Simulation summary

lutetium silver magnesium telluride (LuAgMgTe3) [P63mc] by r2SCAN meta-GGA -> E_f -1.0 eV/atom
potassium copper telluride (KCuTe4) [P212121], temperature: 300 by Boltzmann equation in PET-MAD, on a structure that the potential relaxed and DFT didn't -> coherence (tunnelling) conductivity normalised to total κL at 300 K (BTE, MLIP force constants) 30.12 %, proportion of heat-carrying phonon scattering due to 4-phonon interactions at 300 K (Peierls-Boltzmann equation, machine-learning force field) 12.3 %, phonon mean free path at which the normalized cumulative κL reaches 0.5 (BTE with an MLFF, T = 300 K) 7.1 nm, lattice contribution to the a-axis thermal conductivity at 300 K (MLFF + BTE) 0.60 W/(m·K), lattice thermal conductivity κb at 300 K from BTE calculations with an ML potential 0.26 W/(m·K), κL along c at 300 K (MLIP-BTE) 0.22 W/(m·K)